DFT results

With PBEsol, we obtain for MgAu$_{2}$Pd$_{3}$ in No. 65 a ΔH$_{f}$ of -0.35 eV atom⁻¹.